DFT results

Calculations on the formation of AlF<sub>2</sub>* and CH<sub>3</sub>CH(CH<sub>2</sub>)CH<sub>3</sub>* from Al(CH<sub>3</sub>CH(CH<sub>2</sub>)CH<sub>3</sub>)F<sub>2</sub>* on the NiAl(100) surface terminated by aluminum with rev-vdW-DF2 yield a r(Al···C) of the scissile bond in the transition structure of 2.42 Å, a ν<sub>imag</sub> of the transition state (magnitude, slab frozen) of 66 cm⁻¹, a net atomic Bader charges summed over the adsorbate in the transition state of -1.30 e and a ZPE correction to E<sub>a</sub>,fwd of -0.03 eV.